Simulation summary

crystal, space group, theory, remark, result
CoGe4Hf2TiV4, Amm2, PET-OMat-S (machine-learned potential), -, atomic volume 15.7 Å^3/atom
Ga2NiZr6, P-62m, HSE12, -, atomic volume 19.9 Å^3/atom
MgPbSeTe, R3m, SCAN, doubtful, electron effective mass 0.23 m0
AgCdLiSe3SiTe, P1, DFT-HSE06, -, atomic volume 26.3 Å^3/atom